Computed values

When an isolated Zr⁰–Mo⁰ atom pair (Φ = V/V_C, with V_C the bare-nucleus Coulomb repulsion, lowest electronic state found) is calculated with scalar-relativistic r2SCAN (remark: not checked against measurements; r2SCAN's free Zr atom has a configuration that isn't the lowest in CCSD(T)), the ratio of the interatomic potential to the unscreened nuclear Coulomb repulsion at 1.6 Å is 0.000317, the ratio of the interatomic potential to the unscreened nuclear Coulomb repulsion at 1.8 Å is -7.16e-05 and the ratio of the interatomic potential to the unscreened nuclear Coulomb repulsion at 2 Å is -0.000196. When an isolated Cl⁰–Sn⁰ atom pair (Φ = V/V_C, with V_C the bare-nucleus Coulomb repulsion, lowest electronic state found) is calculated with scalar-relativistic r2SCAN (remark: not checked against measurements), the ratio of the interatomic potential to the unscreened nuclear Coulomb repulsion at 2 Å is -0.000421 and the ratio of the interatomic potential to the unscreened nuclear Coulomb repulsion at 2.2 Å is -0.000685. When an isolated pair of neutral Cl and As atoms (lowest electronic state found, the interaction energy over the bare nuclei's repulsion) is calculated with scalar-relativistic r2SCAN (remark: not checked against measurements), the ratio of the interatomic potential to the unscreened nuclear Coulomb repulsion at 0.2 Å is 0.260, the ratio of the interatomic potential to the unscreened nuclear Coulomb repulsion at 0.25 Å is 0.199, the ratio of the interatomic potential to the unscreened nuclear Coulomb repulsion at 0.3 Å is 0.155, the ratio of the interatomic potential to the unscreened nuclear Coulomb repulsion at 0.35 Å is 0.123, the ratio of the interatomic potential to the unscreened nuclear Coulomb repulsion at 0.4 Å is 0.100 and the ratio of the interatomic potential to the unscreened nuclear Coulomb repulsion at 0.45 Å is 0.0831. When an isolated F⁰–Cs⁰ atom pair (Φ = V/V_C, with V_C the bare-nucleus Coulomb repulsion, lowest electronic state found) is calculated with scalar-relativistic r2SCAN (remark: not checked against measurements), the ratio of the interatomic potential to the unscreened nuclear Coulomb repulsion at 0.2 Å is 0.249, the ratio of the interatomic potential to the unscreened nuclear Coulomb repulsion at 0.25 Å is 0.191, the ratio of the interatomic potential to the unscreened nuclear Coulomb repulsion at 0.3 Å is 0.152, the ratio of the interatomic potential to the unscreened nuclear Coulomb repulsion at 0.35 Å is 0.124, the ratio of the interatomic potential to the unscreened nuclear Coulomb repulsion at 0.4 Å is 0.101 and the ratio of the interatomic potential to the unscreened nuclear Coulomb repulsion at 0.45 Å is 0.0821. We ran scalar-relativistic r2SCAN on an isolated Rh⁰–Sb⁰ atom pair (Φ = V/V_C, with V_C the bare-nucleus Coulomb repulsion, lowest electronic state found) (remark: not checked against measurements) and found that its ratio of the interatomic potential to the unscreened nuclear Coulomb repulsion at 0.35 Å is 0.0931, its ratio of the interatomic potential to the unscreened nuclear Coulomb repulsion at 0.4 Å is 0.0733, its ratio of the interatomic potential to the unscreened nuclear Coulomb repulsion at 0.45 Å is 0.0595, its ratio of the interatomic potential to the unscreened nuclear Coulomb repulsion at 0.5 Å is 0.0492, its ratio of the interatomic potential to the unscreened nuclear Coulomb repulsion at 0.6 Å is 0.0337 and its ratio of the interatomic potential to the unscreened nuclear Coulomb repulsion at 0.7 Å is 0.0225. When an isolated pair of neutral He and Pt atoms (lowest electronic state found, the interaction energy over the bare nuclei's repulsion) is calculated with scalar-relativistic r2SCAN (remark: not checked against measurements; lacks spin-orbit coupling, which matters here), the ratio of the interatomic potential to the unscreened nuclear Coulomb repulsion at 2 Å is 0.000252, the ratio of the interatomic potential to the unscreened nuclear Coulomb repulsion at 2.2 Å is 0.000161, the ratio of the interatomic potential to the unscreened nuclear Coulomb repulsion at 2.4 Å is 0.000107 and the ratio of the interatomic potential to the unscreened nuclear Coulomb repulsion at 2.6 Å is 7.38e-05. We ran scalar-relativistic r2SCAN on an isolated pair of neutral Ar and Ba atoms (lowest electronic state found, the interaction energy over the bare nuclei's repulsion) (remark: not checked against measurements) and found that its ratio of the interatomic potential to the unscreened nuclear Coulomb repulsion at 2 Å is 0.000909, its ratio of the interatomic potential to the unscreened nuclear Coulomb repulsion at 2.2 Å is 0.000507, its ratio of the interatomic potential to the unscreened nuclear Coulomb repulsion at 2.4 Å is 0.000277, its ratio of the interatomic potential to the unscreened nuclear Coulomb repulsion at 2.6 Å is 0.000151, its ratio of the interatomic potential to the unscreened nuclear Coulomb repulsion at 2.8 Å is 8.63e-05 and its ratio of the interatomic potential to the unscreened nuclear Coulomb repulsion at 3 Å is 5.48e-05. We ran scalar-relativistic r2SCAN on an isolated Cl⁰–Tc⁰ atom pair (Φ = V/V_C, with V_C the bare-nucleus Coulomb repulsion, lowest electronic state found) (remark: not checked against measurements; r2SCAN's free Tc atom has a configuration that isn't the lowest in CCSD(T)) and found that its ratio of the interatomic potential to the unscreened nuclear Coulomb repulsion at 0.9 Å is 0.0152, its ratio of the interatomic potential to the unscreened nuclear Coulomb repulsion at 1 Å is 0.0104, its ratio of the interatomic potential to the unscreened nuclear Coulomb repulsion at 1.1 Å is 0.00721, its ratio of the interatomic potential to the unscreened nuclear Coulomb repulsion at 1.2 Å is 0.00497, its ratio of the interatomic potential to the unscreened nuclear Coulomb repulsion at 1.3 Å is 0.00336 and its ratio of the interatomic potential to the unscreened nuclear Coulomb repulsion at 1.4 Å is 0.00219. When an isolated Se⁰–Br⁰ atom pair (Φ = V/V_C, with V_C the bare-nucleus Coulomb repulsion, lowest electronic state found) is calculated with scalar-relativistic r2SCAN (remark: not checked against measurements), the ratio of the interatomic potential to the unscreened nuclear Coulomb repulsion at 0.7 Å is 0.0244, the ratio of the interatomic potential to the unscreened nuclear Coulomb repulsion at 0.8 Å is 0.0165, the ratio of the interatomic potential to the unscreened nuclear Coulomb repulsion at 0.9 Å is 0.0116, the ratio of the interatomic potential to the unscreened nuclear Coulomb repulsion at 1 Å is 0.00839, the ratio of the interatomic potential to the unscreened nuclear Coulomb repulsion at 1.1 Å is 0.00608 and the ratio of the interatomic potential to the unscreened nuclear Coulomb repulsion at 1.2 Å is 0.00435. We ran scalar-relativistic r2SCAN on an isolated pair of neutral As and Y atoms (lowest electronic state found, the interaction energy over the bare nuclei's repulsion) (remark: not checked against measurements) and found that its ratio of the interatomic potential to the unscreened nuclear Coulomb repulsion at 0.7 Å is 0.0236, its ratio of the interatomic potential to the unscreened nuclear Coulomb repulsion at 0.8 Å is 0.0164, its ratio of the interatomic potential to the unscreened nuclear Coulomb repulsion at 0.9 Å is 0.0118, its ratio of the interatomic potential to the unscreened nuclear Coulomb repulsion at 1 Å is 0.00858, its ratio of the interatomic potential to the unscreened nuclear Coulomb repulsion at 1.1 Å is 0.00626 and its ratio of the interatomic potential to the unscreened nuclear Coulomb repulsion at 1.2 Å is 0.00452. When an isolated pair of neutral Tl and Pb atoms (lowest electronic state found, the interaction energy over the bare nuclei's repulsion) is calculated with scalar-relativistic r2SCAN (remark: not checked against measurements), the ratio of the interatomic potential to the unscreened nuclear Coulomb repulsion at 0.45 Å is 0.0401, the ratio of the interatomic potential to the unscreened nuclear Coulomb repulsion at 0.5 Å is 0.0312, the ratio of the interatomic potential to the unscreened nuclear Coulomb repulsion at 0.6 Å is 0.0201, the ratio of the interatomic potential to the unscreened nuclear Coulomb repulsion at 0.7 Å is 0.0135, the ratio of the interatomic potential to the unscreened nuclear Coulomb repulsion at 0.8 Å is 0.00920 and the ratio of the interatomic potential to the unscreened nuclear Coulomb repulsion at 0.9 Å is 0.00638. We ran scalar-relativistic r2SCAN on an isolated Cs⁰–Re⁰ atom pair (Φ = V/V_C, with V_C the bare-nucleus Coulomb repulsion, lowest electronic state found) (remark: not checked against measurements; lacks spin-orbit coupling, which matters here) and found that its ratio of the interatomic potential to the unscreened nuclear Coulomb repulsion at 2 Å is 0.000150, its ratio of the interatomic potential to the unscreened nuclear Coulomb repulsion at 2.2 Å is 7.3e-05, its ratio of the interatomic potential to the unscreened nuclear Coulomb repulsion at 2.4 Å is 2.65e-05, its ratio of the interatomic potential to the unscreened nuclear Coulomb repulsion at 2.6 Å is -9.65e-07, its ratio of the interatomic potential to the unscreened nuclear Coulomb repulsion at 2.8 Å is -1.92e-05 and its ratio of the interatomic potential to the unscreened nuclear Coulomb repulsion at 3 Å is -3.03e-05. When an isolated Mg⁰–Rb⁰ atom pair (Φ = V/V_C, with V_C the bare-nucleus Coulomb repulsion, lowest electronic state found) is calculated with scalar-relativistic r2SCAN (remark: not checked against measurements), the ratio of the interatomic potential to the unscreened nuclear Coulomb repulsion at 3 Å is 0.000190, the ratio of the interatomic potential to the unscreened nuclear Coulomb repulsion at 3.25 Å is 4.94e-05 and the ratio of the interatomic potential to the unscreened nuclear Coulomb repulsion at 3.5 Å is -3.91e-05. When an isolated Lu⁰–Au⁰ atom pair (Φ = V/V_C, with V_C the bare-nucleus Coulomb repulsion, lowest electronic state found) is calculated with scalar-relativistic r2SCAN (remark: not checked against measurements), the ratio of the interatomic potential to the unscreened nuclear Coulomb repulsion at 0.45 Å is 0.0414, the ratio of the interatomic potential to the unscreened nuclear Coulomb repulsion at 0.5 Å is 0.0324, the ratio of the interatomic potential to the unscreened nuclear Coulomb repulsion at 0.6 Å is 0.0197, the ratio of the interatomic potential to the unscreened nuclear Coulomb repulsion at 0.7 Å is 0.0125, the ratio of the interatomic potential to the unscreened nuclear Coulomb repulsion at 0.8 Å is 0.00813 and the ratio of the interatomic potential to the unscreened nuclear Coulomb repulsion at 0.9 Å is 0.00536. We ran scalar-relativistic r2SCAN on an isolated pair of neutral F and Pt atoms (lowest electronic state found, the interaction energy over the bare nuclei's repulsion) (remark: not checked against measurements; lacks spin-orbit coupling, which matters here) and found that its ratio of the interatomic potential to the unscreened nuclear Coulomb repulsion at 0.8 Å is 0.0147, its ratio of the interatomic potential to the unscreened nuclear Coulomb repulsion at 0.9 Å is 0.00987, its ratio of the interatomic potential to the unscreened nuclear Coulomb repulsion at 1 Å is 0.00650, its ratio of the interatomic potential to the unscreened nuclear Coulomb repulsion at 1.1 Å is 0.00409, its ratio of the interatomic potential to the unscreened nuclear Coulomb repulsion at 1.2 Å is 0.00239 and its ratio of the interatomic potential to the unscreened nuclear Coulomb repulsion at 1.3 Å is 0.00122. We ran scalar-relativistic r2SCAN on an isolated pair of neutral Sr and Cs atoms (lowest electronic state found, the interaction energy over the bare nuclei's repulsion) (remark: not checked against measurements) and found that its ratio of the interatomic potential to the unscreened nuclear Coulomb repulsion at 0.35 Å is 0.0948, its ratio of the interatomic potential to the unscreened nuclear Coulomb repulsion at 0.4 Å is 0.0742, its ratio of the interatomic potential to the unscreened nuclear Coulomb repulsion at 0.45 Å is 0.0597, its ratio of the interatomic potential to the unscreened nuclear Coulomb repulsion at 0.5 Å is 0.0492, its ratio of the interatomic potential to the unscreened nuclear Coulomb repulsion at 0.6 Å is 0.0345 and its ratio of the interatomic potential to the unscreened nuclear Coulomb repulsion at 0.7 Å is 0.0239. We ran scalar-relativistic r2SCAN on an isolated pair of neutral N and Tl atoms (lowest electronic state found, the interaction energy over the bare nuclei's repulsion) (remark: not checked against measurements) and found that its ratio of the interatomic potential to the unscreened nuclear Coulomb repulsion at 0.5 Å is 0.0553, its ratio of the interatomic potential to the unscreened nuclear Coulomb repulsion at 0.6 Å is 0.0369 and its ratio of the interatomic potential to the unscreened nuclear Coulomb repulsion at 0.7 Å is 0.0248. We ran scalar-relativistic r2SCAN on an isolated Br⁰–Xe⁰ atom pair (Φ = V/V_C, with V_C the bare-nucleus Coulomb repulsion, lowest electronic state found) (remark: not checked against measurements) and found that its ratio of the interatomic potential to the unscreened nuclear Coulomb repulsion at 2.2 Å is 0.000248, its ratio of the interatomic potential to the unscreened nuclear Coulomb repulsion at 2.4 Å is 0.000111, its ratio of the interatomic potential to the unscreened nuclear Coulomb repulsion at 2.6 Å is 3.88e-05, its ratio of the interatomic potential to the unscreened nuclear Coulomb repulsion at 2.8 Å is 3.36e-06 and its ratio of the interatomic potential to the unscreened nuclear Coulomb repulsion at 3 Å is -1.15e-05. We ran scalar-relativistic r2SCAN on an isolated pair of neutral N and Xe atoms (lowest electronic state found, the interaction energy over the bare nuclei's repulsion) (remark: not checked against measurements) and found that its ratio of the interatomic potential to the unscreened nuclear Coulomb repulsion at 1.8 Å is 0.000875, its ratio of the interatomic potential to the unscreened nuclear Coulomb repulsion at 2 Å is 0.000746, its ratio of the interatomic potential to the unscreened nuclear Coulomb repulsion at 2.2 Å is 0.000542, its ratio of the interatomic potential to the unscreened nuclear Coulomb repulsion at 2.4 Å is 0.000320, its ratio of the interatomic potential to the unscreened nuclear Coulomb repulsion at 2.6 Å is 0.000180 and its ratio of the interatomic potential to the unscreened nuclear Coulomb repulsion at 2.8 Å is 9.43e-05. When an isolated Be⁰–Cr⁰ atom pair (Φ = V/V_C, with V_C the bare-nucleus Coulomb repulsion, lowest electronic state found) is calculated with scalar-relativistic r2SCAN (remark: not checked against measurements), the ratio of the interatomic potential to the unscreened nuclear Coulomb repulsion at 2.2 Å is -0.00129. When an isolated O⁰–Zn⁰ atom pair (Φ = V/V_C, with V_C the bare-nucleus Coulomb repulsion, lowest electronic state found) is calculated with scalar-relativistic r2SCAN (remark: not checked against measurements), the ratio of the interatomic potential to the unscreened nuclear Coulomb repulsion at 1.5 Å is -0.000430 and the ratio of the interatomic potential to the unscreened nuclear Coulomb repulsion at 1.6 Å is -0.000707. When an isolated Zr⁰–Bi⁰ atom pair (Φ = V/V_C, with V_C the bare-nucleus Coulomb repulsion, lowest electronic state found) is calculated with scalar-relativistic r2SCAN (remark: not checked against measurements; r2SCAN's free Zr atom has a configuration that isn't the lowest in CCSD(T); lacks spin-orbit coupling, which matters here), the ratio of the interatomic potential to the unscreened nuclear Coulomb repulsion at 1.1 Å is 0.00456, the ratio of the interatomic potential to the unscreened nuclear Coulomb repulsion at 1.2 Å is 0.00336, the ratio of the interatomic potential to the unscreened nuclear Coulomb repulsion at 1.3 Å is 0.00247, the ratio of the interatomic potential to the unscreened nuclear Coulomb repulsion at 1.4 Å is 0.00181, the ratio of the interatomic potential to the unscreened nuclear Coulomb repulsion at 1.5 Å is 0.00132 and the ratio of the interatomic potential to the unscreened nuclear Coulomb repulsion at 1.6 Å is 0.000956. We ran scalar-relativistic r2SCAN on an isolated pair of neutral Be and Y atoms (lowest electronic state found, the interaction energy over the bare nuclei's repulsion) (remark: not checked against measurements) and found that its ratio of the interatomic potential to the unscreened nuclear Coulomb repulsion at 0.35 Å is 0.153, its ratio of the interatomic potential to the unscreened nuclear Coulomb repulsion at 0.4 Å is 0.125, its ratio of the interatomic potential to the unscreened nuclear Coulomb repulsion at 0.45 Å is 0.102, its ratio of the interatomic potential to the unscreened nuclear Coulomb repulsion at 0.5 Å is 0.0846, its ratio of the interatomic potential to the unscreened nuclear Coulomb repulsion at 0.6 Å is 0.0599 and its ratio of the interatomic potential to the unscreened nuclear Coulomb repulsion at 0.7 Å is 0.0441. We ran scalar-relativistic r2SCAN on an isolated K⁰–Ta⁰ atom pair (Φ = V/V_C, with V_C the bare-nucleus Coulomb repulsion, lowest electronic state found) (remark: not checked against measurements) and found that its ratio of the interatomic potential to the unscreened nuclear Coulomb repulsion at 0.7 Å is 0.0209, its ratio of the interatomic potential to the unscreened nuclear Coulomb repulsion at 0.8 Å is 0.0145 and its ratio of the interatomic potential to the unscreened nuclear Coulomb repulsion at 0.9 Å is 0.0101.